formula & space group & system & method & ΔM$_{tot}$ per vacancy [Bohr magnetons] \\
\hline
Nb$_4$AlC$_2$ & Cmcm & neutral Al vacancy & r2SCAN & 0.00 \\
NbO(AsO$_4$) & Pna2$_1$ & neutral O vacancy & r2SCAN & 0.00 \\